When Cu impurity at the Σ7 (321)[1̄11] symmetric tilt grain boundary of face-centered cubic Al (replacing aluminum 2.0 Å from the grain-boundary plane, one solute atom for every 1.19 nm²) is calculated with r2SCAN meta-GGA (remark: this method missed its lab check), the dopant or impurity segregation energy, bulk Al substitutional site as zero (negative if trapped) is -0.12 eV.